First-principles data

Q: What does PBEsol give for Zn substituting for Fe in L12 Ni3Fe (Pm-3m) (1 in 8)?
A: The substitution energy is -0.40 eV.

Task: estimate the HSE06 result for Sc at the Ta position (site 1 of 2) in trigonal C4SiTa2Ti (P3m1) (substituted fraction x = 1/8).
Answer: substitution energy -1.04 eV

Task: estimate the r2SCAN result for C at the N position (next to 2 Ge and 2 Si) in orthorhombic Ge2N8Si3Sn (Imm2) (substituted fraction x = 1/16).
Answer: substitution energy 3.40 eV

Q: What does optB88-vdW give for Ru at the Ir position (site 1 of 2) in tetragonal Al2Ir2MnNiTi2 (P-4m2) (substituted fraction x = 1/8) (remark: doubtful: it includes the strain energy of another functional's geometry)?
A: The substitution energy is 0.73 eV.

Q: What does LDA give for Mg at the Al position (next to 4 As) in monoclinic Al2As4In3Sb (C2) (substituted fraction x = 1/6) (remark: doubtful: it includes the strain energy of another functional's geometry)?
A: The substitution energy is 0.40 eV.

Q: What does PBEsol give for Co at the Ni position in triclinic Ni4P4Ta5 (P-1) (substituted fraction x = 1/8)?
A: The substitution energy is 0.11 eV.

Task: estimate the HSE06 result for Cl at the Se position (site 7 of 7) in a sheet of ordered SnS0.25Se1.75 (substituted fraction x = 1/21) (remark: doubtful).
Answer: substitution energy -0.42 eV

Task: estimate the r2SCAN result for Ni at the Cu position in tetragonal CuHf4P (P4/mcc) (substituted fraction x = 1/4).
Answer: substitution energy -0.53 eV